First-principles data

Q: What does LAK on r2SCAN geometries give for a Ga atom (with a share of the trapped electrons; neighbours O at 2.02, 2.06 and 2.12 Å; nearest metal Ga at 2.85 Å; 3.99 Å from the defect) at interstitial H (charge -1; as a hydroxyl; nearest metals Zn at 2.4 Å, Ga at 2.5 Å, Zn at 2.6 Å, Ga at 2.7 Å and Zn at 2.7 Å) in amorphous indium gallium zinc oxide with an atomic ratio of In:Ga:Zn = 1:2:1 (remark: such values missed their lab check; a learned potential made the glass; it may ionize in a larger cell; metals trap two of the electrons, and in HSE06 such forms are almost never as stable as charge +1)?
A: The quadrupole interaction constant C_Q of the ⁷¹Ga nucleus is -22.2 MHz and the electric field gradient asymmetry parameter is 0.67.

Task: estimate the ωB97M-V//ωB97X-D3(BJ) result for the gas-phase ion-pair dissociation e⁻ + AlH3 → AlH2⁺ + H⁻ + e⁻ (remark: not checked against measurements).
Answer: 0 K thermochemical limit for the reaction 9.85 eV

Task: estimate the vdW-DF2 result for Cr(CO)6/Ru(0001), clean surface (coverage 0.99 per nm², reacted: split into CrC4O4 (on Ru) and 2 × CO (on Ru), 2 Cr-C bonds opened) (remark: the same calculation in r2SCAN+rVV10 missed its lab check; other products may be lower).
Answer: reactive adsorption energy from the gas (negative if exothermic) -1.70 eV

Q: What does r2SCAN meta-GGA give for the 12 O atoms (those within 4 Å of the defect) at an O vacancy holding one H (charge +1; as H on metal; the missing O was bonded to 3 In; nearest metals In at 2.0 Å, In at 2.0 Å, In at 2.2 Å, Ga at 3.5 Å and Zn at 3.7 Å) in amorphous indium gallium zinc oxide with an atomic ratio of In:Ga:Zn = 3:1:2 (remark: not checked against measurements; a learned potential made the glass; without the cell's charged background, about 0.2 eV higher per unit of positive charge)?
A: The initial-state contribution to the mean oxygen 1s binding-energy shift from the same atoms in the absence of the defect is 0.22 eV.